With r²SCAN ΔSCF on r²SCAN+rVV10 geometries, we obtain for a C atom (bonded to H, 2 C and Ru, and to Ti of the surface) of intact adsorbed (benzene)(1,3-cyclohexadiene)ruthenium on pristine TiN (100) facet (adsorbed at a surface density of 0.86 × 10¹⁴ per cm²) (remark: its lab check passed, but had no case like this; partly dissociated, with a bond stretched by over 18%) a C 1s binding energy (referenced to the Fermi level, calibrated to one measured line) of 285.01 eV.
With optB88-vdW//rev-vdW-DF2, we obtain for the step from cyclo[CCHCHCHCHCH]* and O* (initial state) to cyclo[CCCHCHCHCH]* and OH* (final state) on the Ir(111) facet (remark: the same calculation in rev-vdW-DF2 missed its lab check) an Ea relative to separately adsorbed reactants of 1.50 eV.
Calculations on the band of the symmetric Si-H stretch of SiH3 bonded to Si (one mode per cell) at the reacting site after the step Si2H6(g) → Si2H5* + H* (at the two atoms of one dimer (bare Si and bare Ge)) on Si (001) (2×1 phase, H-capped elsewhere) (2.4 nm² surface cell) with r²SCAN+rVV10 (remark: the product may have lower forms) yield a ν̃_harm of 2199 cm^-1, a Morse-corrected vibrational frequency of 2122 cm^-1 and a harmonic frequency with H replaced by D of 1566 cm^-1.
Calculations on HfO2 in the orthorhombic Pbcn structure with 12.5% Al and 12.5% Ta substitution on the cation sublattice (0 GPa, Hf24Al4Ta4O64 quasirandom supercell, single configuration) with r²SCAN+rVV10 (remark: not checked against measurements) yield a smallest of the three pseudocubic lattice parameters of 4.826 angstrom, a middle pseudocubic lattice parameter of 5.120 angstrom and a max(apc, bpc, cpc) of 5.646 angstrom.
Calculations on a Si vacancy near the interface of SiO2 on Si(001) under 1.5% biaxial compression (7.7 Å deep on the Si side of interface 1, 4 Si bonds at the site) with DFT-HSE06 (remark: one site in one model) yield a total spin moment in charge state -1 of 1 μB, a shortest distance between Si atoms on opposite sides of the vacancy, charge state -1 of 2.58 angstrom and a largest atomic Hirshfeld spin population, on Si, charge state -1 of 0.18 μB.
Calculations on the reaction C6H4N3* + H* → benzotriazole at a full inhibitor layer of benzotriazole (bound by benzotriazole + OH* → C6H4N3* + H2O; 2.1 per nm²) on non-crystalline SiO2 with 4.1 surface OH groups per square nanometer (surface cell area 1.45 nm²) with transition-state theory on ωB97M-V//r²SCAN+rVV10 (remark: r2SCAN+rVV10 missed its lab check on layers' densities and losses; one patch of a glass that a learned potential made; the slab has a lower form) yield an activation energy from the local Arrhenius slope for gaseous product desorption at 250 °C of 0.87 eV and a decadic logarithm of the rate constant for release of the gaseous product from the surface in s⁻¹ at 250 °C of 8.8.
With ωB97M-V//r²SCAN+rVV10, we obtain for the reaction Zn* + F* + HNMe2(g) → Zn(NMe2)* + HF(g) at a top Zn atom (originally bonded to 4 F and 1 O) on fluorinated wurtzite ZnO (10-10) surface with an F coverage of 11.9 nm⁻² (1.34 nm² supercell) (remark: not checked against measurements; the surface is metastable, as it has a lower form) a reaction energy ΔE for taking up the ligand of -0.11 eV.
Calculations on CHCHCHCHCH on Si-terminated hexagonal MoSi2(10-11) with rev-vdW-DF2 yield a shortest C–Si bond length between adsorbate and surface of 1.87 angstrom, a shortest C–Mo bond length between adsorbate and surface of 2.37 angstrom and a longest C–C bond in the adsorbed species of 1.47 angstrom.
Calculations on gaseous SiCl3(StBu) (name: (tert-butanethiolato)trichlorosilane) with ωB97X-D3(BJ) yield a zero-point energy of 3.573 eV.
With r²SCAN+rVV10, we obtain for AsH3 adsorbed on (2×1)-reconstructed Si0.5Ge0.5(100) with each dimer atom capped by one Cl (surface cell area 1.22 nm²) (remark: one random arrangement of the alloy) a shortest distance from the molecule's As to the surface's Cl of 3.63 angstrom.
Calculations on the gas-phase reaction MoO2Br2 + Si(OH)(OSiH3)3 → MoO2(OSi(OSiH3)3)Br + HBr (second reactant: a molecular model of a lone silanol; surface modeled: silica) with PW6B95-D3(BJ)//ωB97X-D3(BJ) (remark: not checked against measurements) yield a ΔrH(298 K) of 0.0 kJ mol⁻¹.
Calculations on the gas-phase reaction HfCl4 + Si(OH)2(OSiH3)2 → Hf(OSi(OH)(OSiH3)2)Cl3 + HCl (second reactant: a molecular model of a geminal silanol; surface modeled: silica) with transition-state theory with Eckart tunneling on PBE0-D3(BJ)//ωB97X-D3(BJ) (remark: not checked against measurements; another of the model's groups binds in the highest saddle, which may lie too low; overstated, as the saddle lies below the reactants) yield a log₁₀ of the rate coefficient in cm³ molecule⁻¹ s⁻¹ at 100 °C in the high-pressure limit of -13.6, a log₁₀ of the rate coefficient in cm³ molecule⁻¹ s⁻¹ at 200 °C in the high-pressure limit of -14.2, a log₁₀ of the rate coefficient in cm³ molecule⁻¹ s⁻¹ at 300 °C in the high-pressure limit of -14.5 and a log₁₀ of the rate coefficient in cm³ molecule⁻¹ s⁻¹ at 400 °C in the high-pressure limit of -14.8.
With DFT-r2SCAN, we obtain for an In atom (bonded to 5 O; 2.80 Å from the defect) at interstitial H (charge -1; as a hydroxyl; nearest metals Zn at 2.4 Å, Ga at 2.5 Å, In at 2.6 Å, In at 2.7 Å and In at 2.8 Å) in amorphous 5:1:3 indium-gallium-zinc oxide (remark: such values missed their lab check, which had only other elements; a learned potential made the glass; metals trap two of the electrons, and in HSE06 such forms are almost never as stable as charge +1; the sign means little, as η is near 1) a QCC C_Q for In-115 of 34 MHz and a η (EFG) of 0.93.
With DFT-r2SCAN, we obtain for an In atom (with a share of the trapped electrons; neighbours O at 2.10, 2.17, 2.24 and 2.35 Å; nearest metal In at 2.91 Å; 3.29 Å from the defect) at interstitial H (charge -1; as a hydroxyl; nearest metals Zn at 2.4 Å, Ga at 2.9 Å, In at 2.9 Å, In at 2.9 Å and In at 3.0 Å) in amorphous 2:1:1 indium-gallium-zinc oxide (remark: such values missed their lab check, which had only other elements; a learned potential made the glass; it may ionize in a larger cell; metals trap two of the electrons, and in HSE06 such forms are almost never as stable as charge +1) a QCC C_Q for In-115 of -114 MHz and a η (EFG) of 0.64.
With detailed balance with unit sticking on rev-vdW-DF2, we obtain for CH3 on the silicon-terminated PtSi(011) surface, Miller index referred to axes b < a < c (remark: this method missed its lab check on binding energies) a lg(k_des/s⁻¹) at T = 200 °C of -14.7, a lg(k_des/s⁻¹) at T = 300 °C of -9.3 and a lg(k_des/s⁻¹) at T = 400 °C of -5.6.
With ωB97M-V/SMD//B3LYP-D4, we obtain for the hydrolytic cleavage of SiF3-CH3 (model cluster for low-k SiOCH) at its Si–C bond with the aid of NH3 in aqueous medium (explicit solvation by 3 further H2O, 1 mol dm⁻³ etchant, by an associative mechanism) (remark: this method missed its lab check) an activation free energy at 25 °C (largest rise from the reactants or any earlier minimum) of 144.0 kJ mol⁻¹, a decadic logarithm of the Eyring–Polanyi rate per bond in s⁻¹ at 25 °C with etchant at 1 mol dm⁻³ of -12.4 and a log_10 of the per-bond second-order Eyring rate constant (M⁻¹ s⁻¹) at 25 °C in the dilute limit of -10.2.
With HSE06 on r²SCAN+rVV10 geometries, we obtain for scandium-doped zinc blende GaN, 25 at.% on the cation sublattice (0 GPa, Ga36Sc12N48 quasirandom supercell, single configuration) (remark: not checked against measurements) a VBO vs. wurtzite phase, anion-site alignment of -0.23 eV and an E_CBM − E_CBM(wurtzite), aligned at the anions of 0.01 eV.
Calculations on adsorbed CO on the (111) surface of nickel (supercell area of 0.85 nm²) with r²SCAN+rVV10//rev-vdW-DF2 (remark: not checked against measurements) yield a ΔE_ads per adsorbate (mean, 1.2 nm^-2, negative = exothermic) of -2.03 eV, a ΔE_ads per adsorbate (mean, 4.7 nm^-2, negative = exothermic) of -2.04 eV, a ΔE_ads per adsorbate (mean, 7.1 nm^-2, negative = exothermic) of -2.06 eV, a ΔE_ads per adsorbate (mean, 9.4 nm^-2, negative = exothermic) of -2.07 eV, a ΔE_ads per adsorbate (mean, 11.8 nm^-2, negative = exothermic) of -1.89 eV and a ΔE_ads per adsorbate (mean, 14.2 nm^-2, negative = exothermic) of -1.70 eV.
Calculations on gaseous PtO(OH) (name: hydroxooxoplatinum) with r²SCAN-D4//ωB97X-D3(BJ) yield an E_elec(S = 3/2) − E_elec(S = 1/2) of 0.65 eV.
With LAK on r²SCAN geometries, we obtain for an O atom (bonded to 1 In, 1 Ga and 2 Zn; to 1 In, 1 Ga and 1 Zn without the defect; 3.55 Å from the defect) at an O vacancy holding one H (charge -1; as H on metal; the missing O was bonded to 2 In and 1 Ga; nearest metals In at 1.7 Å, In at 1.8 Å, In at 2.1 Å, In at 3.0 Å and In at 3.6 Å) in amorphous 4:1:1 indium-gallium-zinc oxide (remark: such values missed their lab check; a learned potential made the glass; it may ionize in a larger cell; metals trap two of the electrons, and in HSE06 such forms are almost never as stable as charge +1) a ¹⁷O C_Q of 2.55 MHz.
With DD-RSH-CAM, we obtain for Li on C's site in 4H-SiC (P63mc) (on the 2a site with 4 Si neighbours at a mean 1.89 Å) (remark: a charge may not be stable) an acceptor ionization energy (0/-1) of 2.32 eV and an acceptor level (0/-1) below Ec of 1.01 eV.
With DFT (LDA), we obtain for rutile TiO2 with 1 Zr for Ti in 8 formula units ((101) film clamped to the lattice of SnO2, space group P1) (remark: not checked against measurements; for one orientation of the dopants) an elastic strain energy relative to the stress-free state of 87.4 meV per formula unit, an avg. in-plane stress (tensile +, compressive −) of 10.2 GPa, a film in-plane strain set through the basal cell parameter (positive in tension) of 2.95 % and an in-plane lattice-mismatch strain via c (negative if compressive) of 7.83 %.
Calculations on the reaction Ti(NMe2)4 → C8H23N4Ti* + H* (by C-H scission; Ti(NMe2)4 = tetrakis(dimethylamido)titanium) on clean W(110) surface (surface cell area 1.13 nm²) with r²SCAN+rVV10 (remark: not checked against measurements) yield a reaction energy to the adsorbed products, relative to the separated reactants of -4.87 eV.
With r²SCAN on r²SCAN+rVV10 geometries, we obtain for a surface Si atom (bonded to 4 Ni and Si, and to O of the adsorbate; level with the adsorbate-free surface's top heavy atom) beside intact adsorbed H2O2 on NiSi(010) (clean surface, Pnma indexing, b = shortest axis) (adsorbed at a surface density of 0.89 × 10¹⁴ per cm²) (remark: the thin slab distorts; the surface is metastable, as it has a lower form; at best metastable, as a reacted form is lower) an initial-state Bader charge of Si (no core hole) of 0.73 e and a Si Bader charge (core-hole state, incl. hole charge) of 0.01 e.